We ran PBE on Pb₅S₂Se₃ (space group R3̄m) (remark: doubtful) and found that its electron effective mass is 0.14 electron masses.
We ran r2SCAN on Sr₂PbZrO₆ (space group Fm3̄m) and found that its electron effective mass is 0.38 electron masses.
When WTeO₆ (space group P4/mmm) is calculated with LDA, the electron effective mass is 0.25 electron masses.
We ran PBEsol on TeMoO₆ (space group P4/mbm) (remark: doubtful: the gap is so narrow that the bands may be inverted) and found that its electron effective mass is 0.18 electron masses.